First-principles data

formula  symmetry  functional  remark  result
CuMg14NiO16  Pmmm  HSE06  -  calculated energy gap 2.72 eV
HgInAlSe4  I-4, tetragonal  r2SCAN+rVV10  -  m*_DOS (electrons) 0.16 m0; effective conduction band density of states (300 K) 1.7e+18 cm⁻³; energy separation to the next conduction band 2.33 eV; hole effective mass mh* 0.78 m0; hole DOS effective mass 1.4 m0; valence band effective density of states Nv at 300 K 4.1e+19 cm⁻³
HfTaTc2  Fm-3m, cubic  r2SCAN  -  imaginary part of the dielectric constant due to interband transitions at 0.5 eV 14; imaginary part of the dielectric constant due to interband transitions at 0.75 eV 12; imaginary part of the dielectric constant due to interband transitions at 1 eV 29; imaginary part of the dielectric constant due to interband transitions at 1.25 eV 11; imaginary part of the dielectric constant due to interband transitions at 1.5 eV 9.0; imaginary part of the dielectric constant due to interband transitions at 2 eV 15
Ti2Ir2Sn  P4/mbm, tetragonal  r2SCAN  metallic, and in good metals electrons carry most of the heat  B/G 2.60; speed of longitudinal sound waves 4.91 km/s; sound velocity vT (shear mode) 2.48 km/s; mean sound velocity vm 2.78 km/s; TD 324 K; minimum lattice thermal conductivity 0.84 W m-1 K-1
ZrRh2Ir  P4/mmm, tetragonal  r2SCAN  -  resistivity–mean free path product along the worst axis 8.03 ×10⁻¹⁶ Ω m²
ScIn2Se4  R-3m, rhombohedral  r2SCAN+rVV10  -  K0 35 GPa
Ni2S  C2/c, monoclinic  r2SCAN  -  resistivity–mean free path product along the worst axis 28.1 ×10⁻¹⁶ Ω m²
HfTa5Mo6  Immm  r2SCAN  -  DOS at EF with SOC 0.84 per eV per atom
Mg4InGa2  P1  r2SCAN  -  cell volume per atom 21.0 Å3/atom
Hf4TiN4  I4/m, tetragonal  HSE06  -  max abs(m) in Ti atomic spheres 0.47 μ_B
ScInO2Cl2  Pmm2, orthorhombic  r2SCAN+rVV10  -  energy above the convex hull 52 meV per atom; E_coh 5.02 eV per atom; D_calc 3.85 g/cm³
V2MoPt  P4/mmm, tetragonal  r2SCAN  -  E_f -0.31 eV per atom